Computed values

TaWCo<sub>4</sub> (F-43m) by PET-OMat-S (machine-learned potential) (remark: without LO-TO splitting) → highest phonon wavenumber at q = 0 (without LO–TO splitting) 376 1/cm